Simulation summary

DD-r2SCAN predicts that substitutional Cr on the Si site in 4H-SiC (most stable configuration of each charge state) (remark: not checked against measurements) has a lowest principal value of the defect elastic dipole, q = -1, Fermi energy at the valence-band maximum (expansion positive) of 5.1 eV, an intermediate principal component of the defect elastic dipole in charge state -1, Fermi energy at the valence-band maximum, positive for a defect that expands the host of 7.0 eV and a largest principal value of the elastic dipole tensor in charge state -1 with the Fermi level at the VBM (positive for lattice expansion) of 10.9 eV.
r2SCAN meta-GGA gives Ni on Ga's site in wurtzite GaN (space group P63mc) (in its lowest form at each charge) (remark: not checked against measurements) a lowest eigenvalue of the elastic dipole tensor in charge state 0 (positive for lattice expansion) of -0.9 eV, a second-largest principal component of the elastic dipole tensor for charge state 0 (positive if the defect expands the lattice) of -0.9 eV and a largest principal value of the elastic dipole tensor in charge state 0 (positive for lattice expansion) of -0.7 eV.
DD-r2SCAN gives Te on O's site in α-quartz SiO2 (space group P3221) (in its lowest form at each charge) (remark: the supercell may bias an open shell's anisotropy; not checked against measurements) a lowest principal value of the defect elastic dipole, q = +1, Fermi energy at the valence-band maximum (expansion positive) of 3.3 eV, an intermediate principal component of the defect elastic dipole in charge state +1, Fermi energy at the valence-band maximum, positive for a defect that expands the host of 6.5 eV and a largest principal value of the elastic dipole tensor in charge state +1 with the Fermi level at the VBM (positive for lattice expansion) of 16.1 eV.
DFT (PBEsol) gives a Br interstitial in beta-Si3N4 (minimum-energy geometry along the jump path) (remark: not checked against measurements) a lowest principal value of the defect elastic dipole, q = +1, Fermi energy at the valence-band maximum (expansion positive) of 3.0 eV, an intermediate principal component of the defect elastic dipole in charge state +1, Fermi energy at the valence-band maximum, positive for a defect that expands the host of 8.9 eV and a largest principal value of the elastic dipole tensor in charge state +1 with the Fermi level at the VBM (positive for lattice expansion) of 16.9 eV.
DD-r2SCAN gives a pair made of substitutional Sn on the Ga site and a vacancy on the Ga sublattice in monoclinic Ga2O3 (most stable configuration of each charge state) (remark: not checked against measurements) a lowest principal value of the defect elastic dipole, q = -2, Fermi energy at the valence-band maximum (expansion positive) of -0.4 eV, an intermediate principal component of the defect elastic dipole in charge state -2, Fermi energy at the valence-band maximum, positive for a defect that expands the host of 7.7 eV and a largest principal value of the elastic dipole tensor in charge state -2 with the Fermi level at the VBM (positive for lattice expansion) of 18.1 eV.
DD-r2SCAN gives a N interstitial in monoclinic HfO2 (most stable configuration of each charge state) (remark: the supercell may bias an open shell's anisotropy; not checked against measurements) a lowest principal value of the defect elastic dipole, q = +2, Fermi energy at the valence-band maximum (expansion positive) of 2.5 eV, an intermediate principal component of the defect elastic dipole in charge state +2, Fermi energy at the valence-band maximum, positive for a defect that expands the host of 6.5 eV and a largest principal value of the elastic dipole tensor in charge state +2 with the Fermi level at the VBM (positive for lattice expansion) of 12.0 eV.
r2SCAN meta-GGA gives substitutional P on the N site in w-AlN (most stable configuration of each charge state) (remark: not checked against measurements) a lowest eigenvalue of the elastic dipole tensor in charge state 0 (positive for lattice expansion) of 19.5 eV, a second-largest principal component of the elastic dipole tensor for charge state 0 (positive if the defect expands the lattice) of 20.5 eV and a largest principal value of the elastic dipole tensor in charge state 0 (positive for lattice expansion) of 20.5 eV.
DD-r2SCAN gives a pair made of substitutional N on the O site and a vacancy on the O sublattice in argutite (GeO2) (most stable configuration of each charge state) (remark: not checked against measurements) a lowest principal value of the defect elastic dipole, q = +1, Fermi energy at the valence-band maximum (expansion positive) of 0.2 eV, an intermediate principal component of the defect elastic dipole in charge state +1, Fermi energy at the valence-band maximum, positive for a defect that expands the host of 7.7 eV and a largest principal value of the elastic dipole tensor in charge state +1 with the Fermi level at the VBM (positive for lattice expansion) of 11.0 eV.
HSE06 hybrid DFT predicts that a vacancy on the Zr sublattice in ZrSiO4 (space group I4_1/amd) (most stable configuration of each charge state) (remark: not checked against measurements) has a lowest principal value of the defect elastic dipole, q = -2, Fermi energy at the valence-band maximum (expansion positive) of 4.0 eV, an intermediate principal component of the defect elastic dipole in charge state -2, Fermi energy at the valence-band maximum, positive for a defect that expands the host of 16.0 eV and a largest principal value of the elastic dipole tensor in charge state -2 with the Fermi level at the VBM (positive for lattice expansion) of 17.1 eV.
DFT (PBEsol) gives an O interstitial in bcc W (minimum-energy geometry along the jump path) (remark: this method missed its lab check) a P_min, lowest principal value of the elastic dipole tensor Pij (P > 0 for expansion) of 17.8 eV, an intermediate principal elastic dipole component (sign convention: positive = expansive) of 19.1 eV and a highest principal component of the elastic dipole tensor, P_max (positive for expansion of the host) of 19.1 eV.
DFT (PBEsol) predicts that substitutional Ge on the Si site in alpha-MoSi2 (remark: not checked against measurements) has a P_min, lowest principal value of the elastic dipole tensor Pij (P > 0 for expansion) of 2.9 eV, an intermediate principal elastic dipole component (sign convention: positive = expansive) of 2.9 eV and a highest principal component of the elastic dipole tensor, P_max (positive for expansion of the host) of 3.7 eV.
r2SCAN meta-GGA gives As on C's site next to a vacancy of C in C (space group Fd-3m) (in its lowest form at each charge) a lowest principal value of the defect elastic dipole, q = +1, Fermi energy at the valence-band maximum (expansion positive) of -14.7 eV, an intermediate principal component of the defect elastic dipole in charge state +1, Fermi energy at the valence-band maximum, positive for a defect that expands the host of 30.3 eV and a largest principal value of the elastic dipole tensor in charge state +1 with the Fermi level at the VBM (positive for lattice expansion) of 30.3 eV.
DD-r2SCAN gives a pair made of substitutional Mg on the La site and a vacancy on the La sublattice in A-La2O3 (minimum-energy geometry along the jump path) (remark: the pair may not be bound; a rival form or path lies close; not checked against measurements) a lowest principal value of the defect elastic dipole, q = -4, Fermi energy at the valence-band maximum (expansion positive) of -0.3 eV, an intermediate principal component of the defect elastic dipole in charge state -4, Fermi energy at the valence-band maximum, positive for a defect that expands the host of 3.8 eV and a largest principal value of the elastic dipole tensor in charge state -4 with the Fermi level at the VBM (positive for lattice expansion) of 4.4 eV.
r2SCAN meta-GGA gives a vacancy of Ca next to interstitial H in CaF2 (space group Fm-3m) (in its lowest form at each charge) (remark: not checked against measurements) a lowest principal value of the defect elastic dipole, q = -1, Fermi energy at the valence-band maximum (expansion positive) of 2.8 eV, an intermediate principal component of the defect elastic dipole in charge state -1, Fermi energy at the valence-band maximum, positive for a defect that expands the host of 5.7 eV and a largest principal value of the elastic dipole tensor in charge state -1 with the Fermi level at the VBM (positive for lattice expansion) of 6.1 eV.
HSE06 hybrid DFT predicts that substitutional Cl on the O site in cubic Y2O3 (most stable configuration of each charge state) (remark: the supercell may bias an open shell's anisotropy; not checked against measurements) has a lowest eigenvalue of the elastic dipole tensor in charge state 0 (positive for lattice expansion) of 8.2 eV, a second-largest principal component of the elastic dipole tensor for charge state 0 (positive if the defect expands the lattice) of 11.5 eV and a largest principal value of the elastic dipole tensor in charge state 0 (positive for lattice expansion) of 19.4 eV.
r2SCAN meta-GGA gives a pair made of a F interstitial and an O interstitial in diamond-cubic Ge (space group Fd-3m) (most stable configuration of each charge state) a lowest principal value of the defect elastic dipole, q = -1, Fermi energy at the valence-band maximum (expansion positive) of 2.9 eV, an intermediate principal component of the defect elastic dipole in charge state -1, Fermi energy at the valence-band maximum, positive for a defect that expands the host of 4.0 eV and a largest principal value of the elastic dipole tensor in charge state -1 with the Fermi level at the VBM (positive for lattice expansion) of 15.6 eV.
HSE06 hybrid DFT gives a pair made of substitutional Si on the In site and interstitial O in bixbyite In2O3 (space group Ia-3) (most stable configuration of each charge state) (remark: not checked against measurements) a lowest principal value of the defect elastic dipole, q = -1, Fermi energy at the valence-band maximum (expansion positive) of -1.9 eV, an intermediate principal component of the defect elastic dipole in charge state -1, Fermi energy at the valence-band maximum, positive for a defect that expands the host of 2.6 eV and a largest principal value of the elastic dipole tensor in charge state -1 with the Fermi level at the VBM (positive for lattice expansion) of 18.9 eV.
DFT (PBEsol) predicts that a pair made of substitutional Ge on the Ti site and a vacancy on the Ti sublattice in C54 TiSi2 (minimum-energy geometry along the jump path) (remark: a rival form or path lies close; not checked against measurements) has a P_min, lowest principal value of the elastic dipole tensor Pij (P > 0 for expansion) of -7.9 eV, an intermediate principal elastic dipole component (sign convention: positive = expansive) of 1.7 eV and a highest principal component of the elastic dipole tensor, P_max (positive for expansion of the host) of 6.4 eV.
RPBE predicts that substitutional In on the Ni site in orthorhombic NiSi (space group Pnma) (remark: not checked against measurements) has a P_min, lowest principal value of the elastic dipole tensor Pij (P > 0 for expansion) of 12.7 eV, an intermediate principal elastic dipole component (sign convention: positive = expansive) of 17.7 eV and a highest principal component of the elastic dipole tensor, P_max (positive for expansion of the host) of 18.6 eV.
r2SCAN meta-GGA predicts that Co on Si's site in Si2N2O (space group Cmc21) (in its lowest form at each charge) (remark: the supercell may bias an open shell's anisotropy; not checked against measurements) has a lowest principal value of the defect elastic dipole, q = -2, Fermi energy at the valence-band maximum (expansion positive) of 9.3 eV, an intermediate principal component of the defect elastic dipole in charge state -2, Fermi energy at the valence-band maximum, positive for a defect that expands the host of 13.7 eV and a largest principal value of the elastic dipole tensor in charge state -2 with the Fermi level at the VBM (positive for lattice expansion) of 17.6 eV.
RPBE gives substitutional Si on the Cu site in theta-CuAl2 (remark: not checked against measurements) a P_min, lowest principal value of the elastic dipole tensor Pij (P > 0 for expansion) of 1.3 eV, an intermediate principal elastic dipole component (sign convention: positive = expansive) of 1.3 eV and a highest principal component of the elastic dipole tensor, P_max (positive for expansion of the host) of 3.6 eV.
HSE06 hybrid DFT gives interstitial H in BN (space group F-43m) (in its lowest form at each charge) (remark: not checked against measurements) a lowest principal value of the defect elastic dipole, q = -1, Fermi energy at the valence-band maximum (expansion positive) of 10.4 eV, an intermediate principal component of the defect elastic dipole in charge state -1, Fermi energy at the valence-band maximum, positive for a defect that expands the host of 10.4 eV and a largest principal value of the elastic dipole tensor in charge state -1 with the Fermi level at the VBM (positive for lattice expansion) of 13.7 eV.
RPBE predicts that substitutional Re on the Ta site in WC-type TaN (remark: not checked against measurements) has a P_min, lowest principal value of the elastic dipole tensor Pij (P > 0 for expansion) of -6.1 eV, an intermediate principal elastic dipole component (sign convention: positive = expansive) of -3.8 eV and a highest principal component of the elastic dipole tensor, P_max (positive for expansion of the host) of -3.8 eV.
r2SCAN meta-GGA gives substitutional S on the O site in ordered Hf0.5Zr0.5O2 (space group Pc) (ordered alloy, lowest-energy configuration for each charge state) (remark: the supercell may bias an open shell's anisotropy; not checked against measurements) a lowest principal value of the defect elastic dipole, q = -1, Fermi energy at the valence-band maximum (expansion positive) of 5.8 eV, an intermediate principal component of the defect elastic dipole in charge state -1, Fermi energy at the valence-band maximum, positive for a defect that expands the host of 16.7 eV and a largest principal value of the elastic dipole tensor in charge state -1 with the Fermi level at the VBM (positive for lattice expansion) of 24.9 eV.
HSE06 hybrid DFT gives a pair made of substitutional B on the Ga site and a vacancy on the As sublattice in zinc blende GaAs (most stable configuration of each charge state) a lowest principal value of the defect elastic dipole, q = +1, Fermi energy at the valence-band maximum (expansion positive) of -20.3 eV, an intermediate principal component of the defect elastic dipole in charge state +1, Fermi energy at the valence-band maximum, positive for a defect that expands the host of -10.2 eV and a largest principal value of the elastic dipole tensor in charge state +1 with the Fermi level at the VBM (positive for lattice expansion) of -1.3 eV.
RPBE predicts that Ag on Mo's site next to a vacancy of Mo in Mo (space group Im-3m) (in the lowest form on its migration path) (remark: the same calculation in PBEsol missed its lab check) has a P_min, lowest principal value of the elastic dipole tensor Pij (P > 0 for expansion) of -9.5 eV, an intermediate principal elastic dipole component (sign convention: positive = expansive) of -5.3 eV and a highest principal component of the elastic dipole tensor, P_max (positive for expansion of the host) of -5.3 eV.
DD-r2SCAN gives substitutional Ru on the Zr site in m-ZrO2 (most stable configuration of each charge state) (remark: the supercell may bias an open shell's anisotropy; not checked against measurements) a lowest principal value of the defect elastic dipole, q = -1, Fermi energy at the valence-band maximum (expansion positive) of -6.7 eV, an intermediate principal component of the defect elastic dipole in charge state -1, Fermi energy at the valence-band maximum, positive for a defect that expands the host of -0.3 eV and a largest principal value of the elastic dipole tensor in charge state -1 with the Fermi level at the VBM (positive for lattice expansion) of 3.6 eV.
r2SCAN meta-GGA predicts that a pair made of a vacancy and a Cl interstitial in diamond cubic Si (space group Fd-3m) (most stable configuration of each charge state) (remark: the spin is unsure) has a lowest principal value of the defect elastic dipole, q = +1, Fermi energy at the valence-band maximum (expansion positive) of 3.2 eV, an intermediate principal component of the defect elastic dipole in charge state +1, Fermi energy at the valence-band maximum, positive for a defect that expands the host of 7.0 eV and a largest principal value of the elastic dipole tensor in charge state +1 with the Fermi level at the VBM (positive for lattice expansion) of 9.1 eV.
HSE06 hybrid DFT gives P on Al's site in alpha-Al2O3 (space group R-3c) (in its lowest form at each charge) (remark: not checked against measurements) a lowest eigenvalue of the elastic dipole tensor in charge state 0 (positive for lattice expansion) of 8.1 eV, a second-largest principal component of the elastic dipole tensor for charge state 0 (positive if the defect expands the lattice) of 8.1 eV and a largest principal value of the elastic dipole tensor in charge state 0 (positive for lattice expansion) of 18.5 eV.
DFT (PBEsol) gives a Cr interstitial in zincite (ZnO) (minimum-energy geometry along the jump path) (remark: the supercell may bias an open shell's anisotropy; not checked against measurements) a lowest principal value of the defect elastic dipole, q = +3, Fermi energy at the valence-band maximum (expansion positive) of 10.9 eV, an intermediate principal component of the defect elastic dipole in charge state +3, Fermi energy at the valence-band maximum, positive for a defect that expands the host of 17.8 eV and a largest principal value of the elastic dipole tensor in charge state +3 with the Fermi level at the VBM (positive for lattice expansion) of 17.8 eV.
HSE06 hybrid DFT predicts that substitutional Mg on the Sn site in tetragonal rutile SnO2 (most stable configuration of each charge state) (remark: not checked against measurements) has a lowest principal value of the defect elastic dipole, q = -2, Fermi energy at the valence-band maximum (expansion positive) of 0.3 eV, an intermediate principal component of the defect elastic dipole in charge state -2, Fermi energy at the valence-band maximum, positive for a defect that expands the host of 1.0 eV and a largest principal value of the elastic dipole tensor in charge state -2 with the Fermi level at the VBM (positive for lattice expansion) of 5.3 eV.